{"compound": "Pt (platinum)", "space_group": "Fm-3m", "system": "in shear on (111) along [11-2], other stresses relaxed", "method": "r²SCAN", "remark": "not checked against measurements; a lower, probably false magnetic state was set aside; so low a stress is rough, and there may be a later peak; run without spin, though a magnetic state lies lower at the highest stress; sensitive to the electronic smearing", "engineering shear strain at the peak stress [%]": 4.4}